Cu4Al4Te3SeS4 (No. 1) by PBEsol => mixing energy relative to CuAlSeS and CuAlTeS in the P-4 structure 3.878 meV atom⁻¹